Simulation summary

At the PBEsol level, CuAu-ordered AlGaN2 (P-4m2) (1 + 1 superlattice) shows a volume of 11 Å³ per atom.

At the PBEsol level, BeMgSi₂P₄ (I4̄) shows a volume of 19 Å³ per atom.

At the r2SCAN level, Pt₅W (P6̄2m) (under 3 GPa) shows a volume of 15 Å³ per atom.

At the HSEsol level, Cu2AlBSe4 (I-4) (+1.5% uniaxial strain along [001]) shows a volume of 19 Å³ per atom.